Simulation summary

According to PBE0-D3(BJ)/SMD//B3LYP-D4, the H3PO4-assisted Si(NHSiH3)2(NH2)-NH2 + H2O reaction (aqueous Si–N cleavage, silicon nitride cluster model) (3 additional explicit water molecules, 1 M etchant, associative mechanism) (remark: this method missed its lab check; ωB97M-V's Si-N barriers are far below those from measured etch rates) has an effective activation Gibbs energy at 25 °C (maximum rise above the lowest preceding minimum, reactants and off-path minima included) of 70.1 kJ/mol and a per-bond log10 TST rate (rate in s⁻¹) for 1 M etchant at T = 25 °C of 0.5.

According to LC-ωPBE-D3(BJ)/SMD//B3LYP-D4, the aqueous cleavage of the Si-Si bond of Si(BH3⁻)(SiH3)(OH)-SiH3 (a cluster model of silicon with boron) by OH⁻ (3 additional explicit water molecules, 1 M etchant, associative mechanism) (remark: this method missed its lab check; continuum solvation is poor at so high a charge) has an effective activation Gibbs energy at 25 °C (maximum rise above the lowest preceding minimum, reactants included) of 86.4 kJ/mol and a per-bond log10 TST rate (rate in s⁻¹) for 1 M etchant at T = 25 °C of -2.3.

According to r2SCAN-D4/SMD//B3LYP-D4, the breaking of the silicon-silicon bond in Si(SiH3)2(OH)-SiH3 (a molecular model of silicon) by HF under aqueous conditions (3 additional explicit water molecules, 1 M etchant, associative mechanism) (remark: this method missed its lab check) has an effective activation Gibbs energy at 25 °C (maximum rise above the lowest preceding minimum, reactants included) of 93.0 kJ/mol and a per-bond log10 TST rate (rate in s⁻¹) for 1 M etchant at T = 25 °C of -3.5.

At the ωB97M-V/SMD//B3LYP-D4 level, Si-O acid hydrolysis of Si(NH2)3-OSiH3 (SiON cluster model) by H3O⁺(aq) (3 additional explicit water molecules, 1 M etchant, associative mechanism) (remark: this method missed its lab check; probably overstates the barrier, as another protonated group would leave first) shows an effective activation Gibbs energy at 25 °C (maximum rise above the lowest preceding minimum, reactants included) of 103.5 kJ/mol and a per-bond log10 TST rate (rate in s⁻¹) for 1 M etchant at T = 25 °C of -5.3.

At the r2SCAN-D4/SMD//B3LYP-D4 level, the aqueous cleavage of the Si-O bond of Si(OH)2-O in the ring Si(OH)2O(Si(OH)2O)3 (a cluster model of SiO2) by water (in pure water, 3 extra waters treated explicitly, associative pathway other than the most favorable one found) (remark: this method missed its lab check) shows an effective activation Gibbs energy at 25 °C (maximum rise above the lowest preceding minimum, reactants included) of 79.6 kJ/mol.

At the LC-ωPBE-D3(BJ)/SMD//B3LYP-D4 level, the aqueous oxidation of the Si-Si bond of Si(OH)3-SiH3 (a cluster model of silicon) by H2O2 with F⁻ (3 extra explicit H2O, preassociated etchant at 1 mol/L, multistep oxidation) (remark: this method missed its lab check) shows an effective activation Gibbs energy at 25 °C (maximum rise above the lowest preceding minimum, reactants included) of 103.8 kJ/mol and a common logarithm of the transition-state theory (TST) rate per bond per second with 1 molar pre-associated etchant at 25 °C of -5.4.

At the ωB97M-V/SMD//B3LYP-D4 level, the breaking of the In-N bond in a cluster model of InN, In(OH)2(H2O)-NH2, on reaction with HBr in the aqueous phase (3 extra explicit H2O, [preassociated etchant] = 1 M, via initial coordination of the entering group to the metal) (remark: this method missed its lab check; the metal has fewer neighbors than in many solids, so may react far more easily than its film; the metal may hold too few waters; ωB97M-V's barriers on metals are below measured ones) shows an effective activation Gibbs energy at 25 °C (maximum rise above the lowest preceding minimum, reactants included) of 39.6 kJ/mol and a common logarithm of the transition-state theory (TST) rate per bond per second with 1 molar pre-associated etchant at 25 °C of 5.9.

According to LC-ωPBE-D3(BJ)/SMD//B3LYP-D4, the aqueous oxidation of the Si-Ge bond of SiH3-GeH3 (a cluster model of SiGe) by H2O2 (3 further explicit waters, etchant at 1 mol/L, multistep oxidation) (remark: this method missed its lab check; ωB97M-V's barriers for Ge and SiGe are far above those from measured etch rates) has an effective activation Gibbs energy at 25 °C (maximum rise above the lowest preceding minimum, reactants included) of 156.3 kJ/mol and a per-bond log10 TST rate (rate in s⁻¹) for 1 M etchant at T = 25 °C of -14.6.

According to ωB97M-V/SMD//B3LYP-D4, the aqueous oxidation of the Si-C bond of SiF3-CH3 (a cluster model of a low-k organosilicate) by peracetic acid (3 further explicit waters, etchant at 1 mol/L, an alternative to the lowest path found, multistep oxidation) (remark: this method missed its lab check; probably too high, as this functional overestimates saddles with a long O-O bond) has an effective activation Gibbs energy at 25 °C (maximum rise above the lowest preceding minimum, reactants included) of 139.1 kJ/mol.

At the LC-ωPBE-D3(BJ)/SMD//B3LYP-D4 level, the aqueous oxidation of the Si-H bond of Si(GeH3)2F-H (a cluster model of SiGe) by peracetic acid (3 further explicit waters, etchant at 1 mol/L, multistep oxidation) (remark: this method missed its lab check) shows an effective activation Gibbs energy at 25 °C (maximum rise above the lowest preceding minimum, reactants included) of 106.5 kJ/mol and a per-bond log10 TST rate (rate in s⁻¹) for 1 M etchant at T = 25 °C of -5.9.

According to ωB97M-V/C-PCM//B3LYP-D4, the aqueous oxidation of the Si-H bond of Si(SiH3)3-H (a cluster model of silicon) by H2O2 with H3O⁺ (3 extra explicit H2O, preassociated etchant at 1 mol/L, concerted oxidation) (remark: this method missed its lab check; probably too high, as this functional overestimates saddles with a long O-O bond) has an effective activation Gibbs energy at 25 °C (maximum rise above the lowest preceding minimum, reactants included) of 137.3 kJ/mol and a common logarithm of the transition-state theory (TST) rate per bond per second with 1 molar pre-associated etchant at 25 °C of -11.3.

At the PBE0-D3(BJ)/SMD//B3LYP-D4 level, the aqueous cleavage of the Si-F bond of Si(OH)3-F by water (helped by NH4⁺) (3 additional explicit water molecules, 1 M etchant, associative mechanism) (remark: this method missed its lab check) shows an effective activation Gibbs energy at 25 °C (maximum rise above the lowest preceding minimum, reactants included) of 72.1 kJ/mol and a per-bond log10 TST rate (rate in s⁻¹) for 1 M etchant at T = 25 °C of 0.2.

At the r2SCAN-D4/SMD//B3LYP-D4 level, the aqueous cleavage of the Zn-O bond of Zn(OH)(H2O)2-OGa(OH)2(H2O) (a cluster model of an oxide of In, Ga, Zn or Sn, such as IGZO or ITO) by oxalic acid (3 additional explicit water molecules, 1 M etchant, alternative to the lowest pathway found, incoming group binds to the metal first) (remark: this method missed its lab check; rough, as a constrained structure stands in for a saddle; the metal has fewer neighbors than in many solids, so may react far more easily than its film; the metal may hold too few waters; ωB97M-V's barriers on metals are below measured ones; forms with a further bridge, which can be much lower, were left out) shows an effective activation Gibbs energy at 25 °C (maximum rise above the lowest preceding minimum, reactants included) of 26.9 kJ/mol.

According to ωB97M-V/SMD//B3LYP-D4, silicon oxidation by aqueous H2SO5 in the cluster approximation (Si-Si bond of Si(SiH3)F2-SiH3) (3 extra explicit H2O, preassociated etchant at 1 mol/L, multistep oxidation) (remark: this method missed its lab check) has an effective activation Gibbs energy at 25 °C (maximum rise above the lowest preceding minimum, reactants included) of 76.3 kJ/mol and a common logarithm of the transition-state theory (TST) rate per bond per second with 1 molar pre-associated etchant at 25 °C of -0.6.

At the LC-ωPBE-D3(BJ)/SMD//B3LYP-D4 level, the H2SO4-assisted Si(NH2)2(OH)-NHSiH3 + H2O reaction (aqueous Si–N cleavage, silicon nitride cluster model) (associative reaction path, 1 M etchant as a preformed complex, 3 added explicit waters) (remark: this method missed its lab check; probably overstates the barrier, as another protonated group would leave first; ωB97M-V's Si-N barriers are far below those from measured etch rates) shows an effective activation Gibbs energy at 25 °C (maximum rise above the lowest preceding minimum, reactants included) of 47.0 kJ/mol and a common logarithm of the transition-state theory (TST) rate per bond per second with 1 molar pre-associated etchant at 25 °C of 4.6.

According to ωB97M-V/SMD//B3LYP-D4, the aqueous cleavage of the Sn-O bond of Sn(CH3)(OH)2-OSn(OH)2CH3 (a cluster model of a tin-oxo resist) by F⁻ (explicit solvation by 3 further H2O, 1 mol dm⁻³ etchant, mechanism in which the metal first coordinates the new ligand) (remark: this method missed its lab check; the metal has fewer neighbors than in many solids, so may react far more easily than its film; the metal may hold too few waters; ωB97M-V's barriers on metals are below measured ones; forms with a further bridge, which can be much lower, were left out) has an effective activation Gibbs energy at 25 °C (maximum rise above the lowest preceding minimum, reactants included) of 36.5 kJ/mol and a per-bond log10 TST rate (rate in s⁻¹) for 1 M etchant at T = 25 °C of 6.4.

At the LC-ωPBE-D3(BJ)/SMD//B3LYP-D4 level, the aqueous cleavage of the Si-C bond of Si(OSiH3)3-CH3 (a cluster model of a low-k organosilicate) by HF (3 further explicit waters, etchant at 1 mol/L, direct path with no adduct) (remark: this method missed its lab check) shows an effective activation Gibbs energy at 25 °C (maximum rise above the lowest preceding minimum, reactants included) of 178.4 kJ/mol and a per-bond log10 TST rate (rate in s⁻¹) for 1 M etchant at T = 25 °C of -18.5.

At the ωB97M-V/C-PCM//B3LYP-D4 level, Si-C bond breaking in the Si(OH)3-CH2SiH3 model cluster for SiC or SiCO (etch species: HF2⁻, solvent: water) (1 further explicit water, etchant at 1 mol/L, associative path) (remark: this method missed its lab check; B3LYP-D4 and ωB97M-V disagree, so the saddle may be misplaced; with so few waters the separated reactants lie too high, so the etchant seems too reactive) shows an effective activation Gibbs energy at 25 °C (maximum rise above the lowest preceding minimum, reactants included) of 136.9 kJ/mol and a per-bond log10 TST rate (rate in s⁻¹) for 1 M etchant at T = 25 °C of -11.2.

At the LC-ωPBE-D3(BJ)/SMD//B3LYP-D4 level, the oxidation of the Ga–As bond in the GaAs cluster model Ga(OH)2(H2O)-AsH2 by H2O2 in aqueous solution (microsolvated by 3 additional H2O, c(etchant) = 1 mol/L, oxidation in multiple steps) (remark: this method missed its lab check; B3LYP-D4 and ωB97M-V disagree, so the saddle may be misplaced; the metal has fewer neighbors than in many solids, so may react far more easily than its film; the metal may hold too few waters; ωB97M-V's barriers on metals are below measured ones) shows an effective activation Gibbs energy at 25 °C (maximum rise above the lowest preceding minimum, reactants included) of 135.3 kJ/mol and a per-bond log10 TST rate (rate in s⁻¹) for 1 M etchant at T = 25 °C of -10.9.

According to PBE0-D3(BJ)/SMD//B3LYP-D4, Si–O bond rupture in Si(OH)3-OH on reaction with HF in aqueous medium (2 additional explicit water molecules, 1 M etchant, associative pathway, not the lowest path found) (remark: this method missed its lab check) has an effective activation Gibbs energy at 25 °C (maximum rise above the lowest preceding minimum, reactants included) of 71.8 kJ/mol.

At the ωB97M-V/SMD//B3LYP-D4 level, the breaking of the Zr-O bond in a cluster model of ZrO2, ZrF3-OZr(OH)3, on reaction with H3PO4 in the aqueous phase (3 further explicit waters, etchant at 1 mol/L, a second alternative to the lowest path found, a path on which the metal first binds the new group) (remark: this method missed its lab check; the metal has fewer neighbors than in many solids, so may react far more easily than its film; the metal may hold too few waters; ωB97M-V's barriers on metals are below measured ones; forms with a further bridge, which can be much lower, were left out) shows an effective activation Gibbs energy at 25 °C (maximum rise above the lowest preceding minimum, reactants included) of 67.1 kJ/mol.

At the ωB97M-V/SMD//B3LYP-D4 level, the breaking of the Sn-O bond in a cluster model of SnO2, Sn(OH)3-OSn(OH)3, on reaction with NH3 in the aqueous phase (explicit solvation by 3 further H2O, 1 mol dm⁻³ etchant, mechanism in which the metal first coordinates the new ligand) (remark: this method missed its lab check; the metal has fewer neighbors than in many solids, so may react far more easily than its film; the metal may hold too few waters; ωB97M-V's barriers on metals are below measured ones; forms with a further bridge, which can be much lower, were left out) shows an effective activation Gibbs energy at 25 °C (maximum rise above the lowest preceding minimum, reactants included) of 55.6 kJ/mol and a per-bond log10 TST rate (rate in s⁻¹) for 1 M etchant at T = 25 °C of 3.0.

According to LC-ωPBE-D3(BJ)/SMD//B3LYP-D4, the aqueous cleavage of the Si-O bond of Si(OH)2-O in the ring Si(OH)2O(Si(OH)2O)3 (a cluster model of SiO2) by H3PO4 (3 additional explicit water molecules, 1 M etchant, associative pathway, not the lowest path found) (remark: this method missed its lab check) has an effective activation Gibbs energy at 25 °C (maximum rise above the lowest preceding minimum, reactants included) of 69.4 kJ/mol.

According to DLPNO-CCSD(T)/CBS//B3LYP-D4 plus ωB97M-V/SMD solvation, the aqueous cleavage of the Si-N bond of Si(OH)3-NHCH3 (a cluster model of SiCN) by acid hydrolysis with H3O⁺ (3 further explicit waters, etchant at 1 mol/L, associative path) (remark: this method missed its lab check; ωB97M-V's Si-N barriers are far below those from measured etch rates) has an effective activation Gibbs energy at 25 °C (maximum rise above the lowest preceding minimum, reactants included) of 39.6 kJ/mol and a per-bond log10 TST rate (rate in s⁻¹) for 1 M etchant at T = 25 °C of 5.8.